Calculated properties

With PBEsol, we obtain for Ti3VS6 in R-3 a mass per unit volume of 3.891 g cm⁻³, a mean distance to the closest neighbouring atom of 2.386 Å, a unit cell dimension a of 5.795 Å, a length of lattice vector c of 17.03 Å and an avg. NN distance at the V site (6 neighbors) of 2.372 Å.
With r2SCAN, we obtain for trilithium arsenate in P-43n, cubic a mass per unit volume of 3.249 g cm⁻³, a mean distance to the closest neighbouring atom of 1.831 Å, a unit cell dimension a of 5.466 Å and an avg. NN distance at the Li site (4 neighbors) of 2.043 Å. As measured, Li3AsO4 (orthorhombic, Pnma) has a density of 3.07 g/cm³.
Calculations on In4S4SeTe in C2/m with PBEsol yield a mass per unit volume of 5.794 g cm⁻³, a mean distance to the closest neighbouring atom of 2.693 Å, a unit cell dimension a of 10.95 Å, a b of 4.383 Å, a length of lattice vector c of 10.86 Å and a conventional unit cell angle β of 119.1 °.
Calculations on NbTaC2 in P3m1 with r2SCAN yield a mass per unit volume of 8.823 g cm⁻³, a mean distance to the closest neighbouring atom of 2.083 Å, a unit cell dimension a of 3.422 Å, a length of lattice vector c of 22.11 Å and an avg. NN distance at the Ta site (4 neighbors) of 2.085 Å.
With r2SCAN, we obtain for TaCo₂ in Cmmm, orthorhombic a mass per unit volume of 13.30 g cm⁻³, a mean distance to the closest neighbouring atom of 2.517 Å, a unit cell dimension a of 3.660 Å, a b of 11.41 Å, a length of lattice vector c of 3.575 Å and an avg. NN distance at the Co site (12 neighbors) of 2.591 Å. Experiment gives TaCo2 (α, MgZn2 type, P63/mmc) a density of 12.73 g/cm³ (X-ray density, X-ray diffraction).
With PBEsol, we obtain for Ba2OsP2 in I4/mmm a mass per unit volume of 5.999 g cm⁻³, a mean distance to the closest neighbouring atom of 2.596 Å, a unit cell dimension a of 4.523 Å, a length of lattice vector c of 14.26 Å and a mean first-shell distance at the P site of 2.207 Å.
With r2SCAN, we obtain for Nb6MoRu in Cmmm a mass per unit volume of 9.184 g cm⁻³ and a mean distance to the closest neighbouring atom of 2.791 Å.
With r2SCAN, we obtain for MnCoNi14 in Amm2 a mass per unit volume of 9.056 g cm⁻³, a mean distance to the closest neighbouring atom of 2.458 Å, a unit cell dimension a of 8.097 Å, a b of 4.945 Å, a length of lattice vector c of 8.570 Å and an avg. NN distance at the Mn site (12 neighbors) of 2.482 Å.
With r2SCAN, we obtain for iron monotelluride in P6₃/mmc, hexagonal a mass per unit volume of 7.627 g cm⁻³, a mean distance to the closest neighbouring atom of 2.658 Å, a unit cell dimension a of 4.254 Å, a length of lattice vector c of 5.098 Å and an avg. NN distance at the Fe site (6 neighbors) of 2.694 Å. In the lab, FeTe (P63/mmc) shows a = 3.8, c = 5.651 Å (NiAs type, 298 K). In the lab, FeTe (tetragonal, P4/nmm) shows a density of 6.8 g/cm³ (298 K).
With r2SCAN, we obtain for Mn5Pt in Pmmm a mass per unit volume of 11.45 g cm⁻³, a mean distance to the closest neighbouring atom of 2.306 Å, a unit cell dimension a of 2.532 Å, a b of 3.923 Å, a length of lattice vector c of 6.857 Å and an avg. NN distance at the Pt site (14 neighbors) of 2.641 Å.
Calculations on SnGe₃Pb₆ in R3m, rhombohedral with r2SCAN yield a mass per unit volume of 7.443 g cm⁻³, a mean distance to the closest neighbouring atom of 2.785 Å, a unit cell dimension a of 4.592 Å, a length of lattice vector c of 57.91 Å and an avg. NN distance at the Pb site (4 neighbors) of 2.913 Å.
Calculations on ZrSn2S3Se3 in Cm with r2SCAN+D3(BJ) yield a mass per unit volume of 4.948 g cm⁻³, a mean distance to the closest neighbouring atom of 2.612 Å, a unit cell dimension a of 13.86 Å, a b of 3.734 Å, a length of lattice vector c of 8.897 Å and a conventional unit cell angle β of 105.4 °.